Computed values

Compound, Space group, System, Theory, Remark, Result
NiRe2O8, C2/m, "(110) surface, ending in half a plane of O over half a plane of O and Re", r2SCAN+U+rVV10, -, specific surface energy 0.52 J/m²
NaLuS2, "R-3m, no. 166", "interstitial H, at the defect's most favorable μ limit", r2SCAN with HSE06 band edges, -, defect formation energy at the valence band maximum (q = +1) 0.14 eV; defect formation energy at the valence band maximum (q = -1) 4.28 eV
zircon ScVO4, -, substitutional Zr on the Sc site, r2SCAN with HSE06 band edges, further charges may be stable, ε(1+/0) − Ev 3.58 eV; Ec − ε(1+/0) 0.58 eV
c-Si, -, complex of a substitutional Ge atom and a substitutional S atom, HSE06, shallow levels aren't counted, max. stable charge state 2 e; lower limit of the stable charge-state range 0 e
monoclinic HfO2, -, complex of substitutional Sn on the Hf site and interstitial O, r²SCAN, the host may rearrange around Sn_Hf–O_i(-4), metastable ε(3−/4−) − Ev 3.60 eV
h-BN, -, complex of substitutional Mg on the B site and substitutional Mg on the B site, r²SCAN, Mg_B–Mg_B can rearrange into a lower defect, metastable ε(0/1−) − Ev 2.36 eV; metastable ε(1−/2−) − Ev 2.55 eV
mullite-type Bi2Ga2Al2O9(100), -, "terminated by Bi over Ga, from the bulk band edges", r²SCAN, -, electron affinity 1.79 eV
Ba5Ru2O10, "P6_3/mmc, no. 194", -, r²SCAN, -, Ru–O nearest-neighbor distance 1.89 Å; Ba–O nearest-neighbor distance 2.42 Å
CaMgAg, Pnma, "(101) surface, ending in CaAg over Ca", r²SCAN, -, scalar surface stress ½ Tr f (positive if tensile) 0.6 N/m
ordered Hf0.5Zr0.5O2, "Pc, no. 7", "complex of substitutional Sr on the Hf site and substitutional Sr on the Hf site, alloy with ordered site occupancy", r²SCAN, the host may rearrange around Sr_Hf–Sr_Hf(+1); a lower state of Sr_Hf–Sr_Hf(+1) may be missing; the host may rearrange around Sr_Hf–Sr_Hf(0), ε(1+/0) − Ev 0.11 eV
BaNiF4, "Cmc2_1, no. 36", "interstitial F (F(i)) diffusion, ion charge: -1, path: the easiest that leads in all three directions", r2SCAN+U on a learned potential's paths, -, Em (3D) 0.63 eV
Ni2TaAl(100), "Fm-3m, no. 225", terminated by half a plane of Ni over TaAl, r²SCAN, -, specific surface energy 2.85 J/m²